DFT results

Q: What does transition-state theory on optB88-vdW//r2SCAN+rVV10 give for the reaction Hf(NEtMe)4 → HfC12H32N4(H)* (in which the surface's O-H bond parts, with what it took from the surface in brackets; Hf(NEtMe)4 = tetrakis(ethylmethylamido)hafnium) at a full inhibitor layer of bis(dimethylamino)dimethylsilane (bound by SiMe2(NMe2)2 + H* → SiC4H12N* + C2H7N; 1.7 per nm²) on amorphous HfO2 with 6.7 OH per nm² (1.19 nm² cell, gas at 10 Pa) (remark: not checked against measurements; a product has no bond to the surface, and might desorb; one patch of a glass that a learned potential made; with estimated vibrations)?
A: The lg(k_rev/s⁻¹), T = 250 °C is 11.9.

Task: estimate the ωB97M-V/SMD//B3LYP-D4 with 12 explicit outer waters plus a DLPNO-CCSD(T) correction found without them result for the aqueous equilibrium [Zn(C2H3N3)(H2O)5]²⁺ ⇌ [Zn(C2H2N3)(H2O)5]⁺ + H⁺ (ligand, in any protonation state: 1,2,4-triazole) (remark: the same calculation in ωB97M-V/SMD missed its lab check; the method's mean absolute error on like measurements is 1.9 log units).
Answer: dissociation constant (pKa, 25 °C) 8.4

Task: estimate the ωB97M-V/SMD//B3LYP-D4 with no outer waters result for the uncharged aqueous species [Sb(C4H4O6)(OH)(H2O)] (seesaw, singlet, ligand bound by 1 alcohol O and 1 carboxyl O, protonated at alcohol O and carboxyl O; ligand, in any protonation state: L-tartrate).
Answer: HOMO energy -10.080 eV, lowest virtual orbital energy εL (possibly a diffuse state) 0.633 eV, ΔG_solv (implicit solvent) -184.4 kJ mol⁻¹ and electric dipole moment (μ) 17.14 D

Q: What does CCSD(T) with measured sublimation enthalpies and rev-vdW-DF2's formation energy of the solid give for the reaction Ru(CO)4(g) + 3 [AlH(CH3)2]2(g) → RuAl6(s) + 4 CO(g) + 3 H2(g) + 12 CH3(g)?
A: The reaction enthalpy at 298 K is 20.50 eV.